Calculated properties

compound & symmetry & system & functional & remark & result \\
\hline
PbSiGe$_2$(11$\bar{2}$0) & P3m1, No. 156 & 10.6 Å thick film & r²SCAN+SOC & - & density of states within about 0.2 eV of the Fermi level 0.308 states/eV per atom \\
lithium carbide LiC$_6$ & P6/mmm, No. 191 & (10$\bar{1}$0) surface, 11.2 Å thick film & r2SCAN & - & density of states within about 0.2 eV of the Fermi level 0.264 states/eV per atom \\
2H-tantalum disulfide & - & 2D sheet, 5 ML & LDA & - & density of states within about 0.2 eV of the Fermi level 0.757 states/eV per atom \\
intermetallic Ni$_2$AuSn(110) & Fm$\bar{3}$m, No. 225 & 4.3 Å thick film & PBE & doubtful & density of states within about 0.2 eV of the Fermi level 0.646 states/eV per atom \\
1T-titanium diselenide & - & 2D sheet, 3 ML & LDA & - & density of states within about 0.2 eV of the Fermi level 0.310 states/eV per atom \\
hafnium monosilicide (HfSi) & P6$_3$/mmc, No. 194 & (10$\bar{1}$0) surface, 9.6 Å thick film & PBEsol & doubtful & density of states within about 0.2 eV of the Fermi level 0.335 states/eV per atom \\
epsilon-tricopper antimonide(100) & - & 8.6 Å thick film & r2SCAN & - & density of states within about 0.2 eV of the Fermi level 0.192 states/eV per atom \\
RuPtAuCu & Pmm2 & (110) surface, 4.5 Å film & PBE & - & density of states within about 0.2 eV of the Fermi level 1.218 states/eV per atom; spin polarisation near the Fermi level 8.08 %; largest spin moment on one atom 0.306 μB \\
rhombohedral Sb & R-3m & (0001) surface, 11.0 Å film & PBEsol & doubtful: the k-mesh, or the interpolation on it, may be too coarse & density of states within about 0.2 eV of the Fermi level 0.075 states/eV per atom \\
Be2GaTi3 & P-3m1 & (10-10) surface, 7.3 Å film & PBEsol & - & density of states within about 0.2 eV of the Fermi level 1.224 states/eV per atom \\
RuCuAl4 & I422 & (100) surface, 6.0 Å film & PBE & - & density of states within about 0.2 eV of the Fermi level 0.668 states/eV per atom \\
L10 IrV(110) & P4/mmm, No. 123 & 7.7 Å thick film & PBE & - & density of states within about 0.2 eV of the Fermi level 1.326 states/eV per atom \\